a-In-Ga-Zn-O (In:Ga:Zn = 1:4:1) containing an H_i defect, q = -1, d(H–Ga) = 1.56 Å, d_min(H···O) = 2.51 Å | r2SCAN (remark: a learned potential made the glass; this method's wavenumbers just missed their lab check) | highest harmonic wavenumber of H: 1889 cm-1 | Bader charge of H: -0.44 e
Ga3Ni2 (space group #164) | PBEsol (remark: not checked against measurements) | electron-phonon coupling constant λ: 0.179 | transport electron-phonon coupling constant λ_tr (along a): 0.199 | transport electron-phonon coupling constant λ_tr (along c): 0.177 | logarithmic average phonon energy ω_log: 18.3 meV
the gas-phase dissociation NiCl2(OMe2) → NiCl2 + Me2O | PBE0-D3(BJ)//ωB97X-D3(BJ) (remark: not checked against measurements) | bond dissociation energy at 0 K: 0.85 eV
e + Co(CO)(NO)(PH3) → CO + Co(NO)(PH3)+ + 2e (dissociative ionization, gas phase) | CCSD(T)//ωB97X-D3(BJ) (remark: not checked against measurements; some of this molecule's thresholds have a large triples correction; a ground state's spin is unsure) | thermochemical threshold energy at 0 K: 8.18 eV
amorphous Al2O3 with 7.2 OH per 100 Å² of surface, reaction Mo(CO)6 → Mo(CO)5* + CO at a full inhibitor layer of butanoic acid (bound by nPrCOOH + OH* → C4H7O2* + H2O; 4.5 per nm²), 1.11 nm² supercell, gas pressure 10 Pa | transition-state theory on rev-vdW-DF2//r2SCAN+rVV10 (remark: not checked against measurements; a surface atom is drawn up, over an unknown barrier; from a constrained structure, not a true saddle; one patch of a glass that a learned potential made; the final products' energy is unknown; the slab has a lower form; with estimated vibrations) | log10 of the net rate per site in s⁻¹, ignoring competing reactions (150 °C): -58.6 | log10 of the net rate per site in s⁻¹, ignoring competing reactions (250 °C): -47.5 | log10 of the net rate per site in s⁻¹, ignoring competing reactions (350 °C): -39.9
initially bare InP(110), after adsorbing 8.2 HF per nm², removal of one surface atom as InF3(g), 1.47 nm² cell | rev-vdW-DF2//r2SCAN+rVV10 (remark: not checked against measurements; a rebuilt layer, which a real surface needn't reach; an upper bound) | removal energy (at the easiest site found, with any ligands taken from the surface): 3.38 eV
3C-SiC, Ti_C | G0W0 from r2SCAN + r2SCAN relaxation energies (remark: less sure for a partly filled d or f shell; a charge may not be stable; an unsure finite-size correction; not converged with the cell's size; not checked against measurements) | transition level above valence band (+3/+2): 0.23 eV
elementary step RuO3* → RuO2* + O* on C-covered Ru(0001) with 3.9 preadsorbed C atoms per nm², supercell area of 1.02 nm² | harmonic transition-state theory on optB88-vdW//rev-vdW-DF2 (remark: the same calculation in rev-vdW-DF2 missed its lab check on clean surfaces' barriers; the layer rearranges into a higher form than its reference, and a lower one may exist; an adsorbed state may be short-lived; the search may have missed a lower arrangement of the layer) | log10 of the forward rate constant in s⁻¹ (200 °C): 12.3 | log10 of the forward rate constant in s⁻¹ (300 °C): 12.5 | log10 of the forward rate constant in s⁻¹ (400 °C): 12.6